Computed values

RPBE gives H diffusion along the Σ13 (31-40)[0001] symmetric tilt grain boundary in hcp Ru (remark: the same calculation in r2SCAN missed its lab check) an activation energy for migration of interstitial H along [0001] of 0.20 eV and an activation energy for migration of interstitial H along [5-720] of 0.72 eV.

PBEsol on HSE06 geometries predicts that W substituting for Hf (WHf) in ferroelectric orthorhombic HfO2 (charge 0, spin 1, about C1 symmetry, nucleus: W with 7 O at 2.04 to 2.25 Å, part of the defect and with the most spin) (remark: transition-metal guests' couplings missed their lab check; the electron may be partly the host's own; the orbital term is left out, and may be large; the isotropic part lacks core polarization) has a dipolar hyperfine constant T(¹⁸³W) (A∥ = A_iso + 2T) of 8.75 MHz.